Q: What does DFT (PBEsol) give for Pd2NiSi4 [C2/m] (remark: doubtful: it relaxed to a cell whose proportions differ from the given one's by over 8%; without LO-TO splitting)?
A: The maximum zone-center phonon frequency (no LO-TO splitting) is 359 cm⁻¹.

Task: estimate the vdW-DF-cx result for Au3GaTe4 [I-42m].
Answer: mean density of states in a window of roughly ±0.2 eV centred on E_F 0.557 states/eV per atom

Task: estimate the PET-OMat-S (machine-learned potential) result for ScC2 [C2/c].
Answer: G_H 46.04 GPa, Hill-averaged Young's modulus 119.3 GPa, Poisson's ratio (Voigt–Reuss–Hill average) 0.296, longitudinal acoustic velocity (polycrystalline average) 6.981 km/s, transverse acoustic velocity v_T in polycrystalline form 3.760 km/s and θ_D from the mean sound velocity 550.1 K

Task: estimate the DFT (PBEsol) result for Cr2Pt3Cu [P4/mmm].
Answer: mean atomic volume 13.2 Å^3/atom

Task: estimate the mBEEF result for NbOBrI2 [C2/m].
Answer: directional harmonic mean hole mass ⟨1/m_h*⟩⁻¹ 1.158 m_e

Q: What does hybrid DFT (HSE06) give for Cs2NaSbO4 [I-4] (at 2 GPa)?
A: The relative volume change is -5.933 %.

Task: estimate the RPA@PBEsol result for MnCoSe2 [P-4m2] (remark: doubtful: it includes the strain energy of another functional's geometry).
Answer: E_form -0.39 eV/atom

Task: estimate the PET-OMAD-S (machine-learned potential) result for HfV2Ta6C6 [Immm] (-3.6% biaxial strain in the (010) plane, other dimensions held).
Answer: strain-induced change in total energy 63.29 meV per atom and mean biaxial stress (tension positive) -25.02 GPa